Crystal & Space group & Case & Method & Remark & Result \\
\hline
CuAu-I ordered InGaAs$_2$ & - & +0.75% biaxial strain in the (001) plane & PBE & - & energy relative to the unstrained cell 0.685 meV/atom; mean in-plane stress, positive in tension 0.615 GPa \\
W$_2$SeTe$_3$ & No. 156 & +1.2% biaxial strain in the (0001) plane & rVV10 & - & lowest optical phonon at the zone centre (negative if imaginary) 20.64 cm⁻¹ \\
beta′-AuZn & - & +1% biaxial strain in the (001) plane & PBEsol & without LO-TO splitting & highest zone-center phonon 146 cm⁻¹ \\
VNbO$_4$ & No. 65 & - & PBE & - & volume 11.1 Å³ per atom \\